Calculations on interstitial N at the (011) twin boundary in MnP-type NiSi (1.51 solute atoms per nm²) with RPBE (remark: not checked against measurements) yield a ΔE_seg, most stable site, referenced to the like site in bulk NiSi (negative for binding) of -0.20 eV.